Simulation summary

When a neutral In interstitial in BaInCrF6 in P3m1 (54-atom cell) is calculated with hybrid DFT (HSE06), the calculated largest spacing between adjacent energy levels near the Fermi level is 2.646 eV, the calculated electronic gap between occupied and empty levels is 2.646 eV, the total magnetic moment per cell is 19 μB and the highest spin magnetic moment among all atomic sites is 3.601 μB.

When an In atom occupying a Sn lattice site (site 1 of 4) in ordered SnS0.5Se1.5 in P3m1 (1 in 12) is calculated with HSE06+D3(BJ) (remark: doubtful), the calculated largest spacing between adjacent energy levels near the Fermi level is 1.174 eV.

We ran OFR2 on a C atom occupying an O lattice site (1-fold site) in tetragonal perovskite lead titanate (1 in 18) and found that its calculated largest spacing between adjacent energy levels near the Fermi level is 0.474 eV and its calculated electronic gap between occupied and empty levels is 0.474 eV.

When a Se atom occupying a Sb lattice site (site 3 of 4) in CdAl4Sb4S in R3m (1 in 16) is calculated with DFT (r2SCAN) (remark: doubtful: the moment doesn't fit the electron count, so bands are partly filled on this k-mesh), the calculated largest spacing between adjacent energy levels near the Fermi level is 0.686 eV and the calculated electronic gap between occupied and empty levels is 0.000 eV.